Calculated properties

monoclinic Pa4PSe2S (P2/m, No. 10) was studied in DFT-HSE06, where its sizes of the largest moments within atomic spheres (Pa) equals 0.87 μB.

Within DFT-HSE06, monoclinic InCuSrSe3 (P21/m, No. 11) is found to have a computed least direct gap of 1.16 eV and a computed band gap with spin-orbit coupling of 1.16 eV.

Within r2SCAN+rVV10, orthorhombic C8H7ClO (P212121, No. 19) is found to have a hole mass (along b) of 2.4 m_e and a hole mass (along a) of 8.9 m_e.

Within DFT-r2SCAN, Am3CmV4O16 (C222) is found to have a net moment of 1 μB per formula unit and a magnetisation of 0.034 T.